Simulation summary

Sc₄ZrN₄ in No. 12 by r2SCAN => bulk modulus 177 GPa
Lu5Co2B6 in R-3m by r2SCAN => bulk modulus 117 GPa